[PBEsol] Zr2Ru3PdSi3 (space group Amm2): mean atomic volume = 14.9 A^3/atom
[PBEsol] CaGeO3 perovskite (space group Pnma), Bi substituting for Ge, 1 in 8: net spin magnetization integrated over the cell = 0.996 μ_B, max. atomic spin moment ms = 0.142 μ_B
[optB88-vdW] Co2HfSi2 (space group Fmmm, orthorhombic): DOS near EF (about ±0.4 eV) = 0.558 states/eV per atom
[r2SCAN] CaGeZn (10-10) (space group P-62m, hexagonal), 6.0-Å-thick slab: work function = 3.06 eV
[r2SCAN] In6LaY (space group P4/mmm, tetragonal), Sr_La, on 1 of 4 sublattice sites: DOS near EF (about ±0.4 eV) = 0.439 states/eV per atom
[r2SCAN+D3(BJ)] ordered MoS1.25Se0.75 (space group P3m1, trigonal), Sb_S (site 1 of 5), doped with 20% antimony: lattice parameter along the a axis = 3.216 Å, c-axis length = 26.05 Å, average of the 3 shortest interatomic distances from the doping site = 2.864 Å, relative change in mean atomic volume = 3.459 %
[HSE06] Cd2Zn2SeTe3 (space group P-4m2), Ga substituting for Cd, 1 in 8: computed width of the largest electronic gap close to EF = 1.220 eV, computed ε(lowest unoccupied) − ε(highest occupied) = 0.000 eV
[PBEsol] LaRhAsF (space group P4/nmm) (remark: without LO-TO splitting): highest optical phonon frequency at Γ = 266 1/cm
[BEEF-vdW] AlNiYb (10-10) (space group P-62m, hexagonal), 11.4-Å-thick slab (remark: doubtful): DOS near EF (about ±0.2 eV) = 0.604 states/eV per atom
[r2SCAN] AgCl6Cs2Ir (space group Fm-3m, cubic), neutral Cu_i, 30-atom supercell, referenced to the pure elements (remark: doubtful: it includes the strain energy of another functional's geometry): energy of formation = 2.10 eV
[vdW-DF2] Cu2ZnSiSe4 (space group Pmn21), Nb substituting for Si, 1 in 4: net spin magnetization integrated over the cell = 1 μ_B, max. atomic spin moment ms = 0.813 μ_B
[r2SCAN] Cs2Rh2NiS4 (space group Fmmm), (110) surface, 5.1 Å film: max. atomic spin moment ms = 0.811 μ_B
[mBEEF] AgIn3P2Te2 (space group P-4m2, tetragonal), Ge_P, on 1 of 8 sublattice sites (remark: doubtful: the cell isn't fully relaxed): energy of substitution = 1.00 eV
[HSE06] Rh6VW (space group P-6m2, hexagonal), neutral Va_Rh (site 1 of 2), supercell of 24 atoms: DOS near EF (about ±0.4 eV) = 0.528 states/eV per atom
[r2SCAN+SOC] IrMo2Rh5 (space group Amm2, orthorhombic), neutral Vac_Rh (site 3 of 3), 32-atom supercell, referenced to the pure elements (remark: doubtful: it includes the strain energy of another functional's geometry): energy of formation = 2.36 eV
[LDA] N3Y2Zr2 (space group P-1, triclinic), neutral Vac_N (next to 3 Y and 3 Zr), 35-atom supercell, referenced to the pure elements (remark: doubtful: it includes the strain energy of another functional's geometry): energy of formation = 5.03 eV
[PBEsol] SnZr8 (110) (space group I4/mmm, tetragonal), 13.6-Å-thick slab: surface energy per unit area = 1.83 J/m²
[PBEsol] BCo6Sn2 (111) (space group Fm-3m, cubic), 12.9-Å-thick slab: DOS near EF (about ±0.2 eV) = 1.191 states/eV per atom, near-EF spin polarization = -48.29 %, max. atomic spin moment ms = 0.866 μ_B
[HISS] Br2Cl4K2Mn (101) (space group I4/mmm, tetragonal), 22.6-Å-thick slab: electron affinity χ = 6.00 eV
[PBEsol] CdO3Zn2 (100) (space group I-4m2, tetragonal), 6.6-Å-thick slab: ionization potential (IP) = 5.77 eV
[HSE06] Al6As7B (space group R3m, rhombohedral), Ga_Al (site 2 of 6), on 1 of 24 sublattice sites: computed width of the largest electronic gap close to EF = 1.076 eV, computed ε(lowest unoccupied) − ε(highest occupied) = 1.076 eV
[r2SCAN] Si2TaZr3 (110) (space group Fmm2, orthorhombic), 11.3-Å-thick slab: average nearest-neighbour interatomic distance = 2.697 Å, distance between the top and bottom atomic planes of the slab = 10.12 Å, smallest interatomic separation = 2.575 Å
[PBEsol] Al3PtRu4Ti2 (11-20) (space group R3m, rhombohedral), 6.4-Å-thick slab: surface energy per unit area = 2.59 J/m²
[PBEsol] GeIn2STe2 (110) (space group I4mm, tetragonal), 5.9-Å-thick slab (remark: doubtful): DOS near EF (about ±0.2 eV) = 0.412 states/eV per atom
[BEEF-vdW] AsNiPZr2 (11-20) (space group P63/mmc, hexagonal), 3.8-Å-thick slab: DOS near EF (about ±0.2 eV) = 0.917 states/eV per atom
[r2SCAN] CrF4Na2 (space group P21/c, monoclinic), Br_F (3-fold site), on 1 of 16 sublattice sites: net spin magnetization integrated over the cell = 16 μ_B, max. atomic spin moment ms = 3.292 μ_B
[mBEEF] NbNi2 (space group I4/mmm), neutral Nb vacancy, 27-atom cell: DOS near EF (about ±0.4 eV) = 0.814 states/eV per atom
[TASK] Al7P6As (space group R3m), neutral As-on-Al antisite (site 4 of 7), 56-atom cell: net spin magnetization integrated over the cell = 0.000 μ_B, max. atomic spin moment ms = 0.001 μ_B
[BEEF-vdW] FeNi3 (space group P4/mmm, tetragonal): computed energy band gap = 0.00 eV
[r2SCAN] Al9Ca2Y (space group R-3m, rhombohedral), neutral Vac_Al (site 1 of 3), 48-atom supercell, referenced to the pure elements: energy of formation = 1.47 eV
[SCAN+rVV10] Br2I2LaSc (space group Pm, monoclinic): computed energy band gap = 0.00 eV
[LDA] Ag5Au3 (space group Pmm2): DOS near EF (about ±0.4 eV) = 0.279 states/eV per atom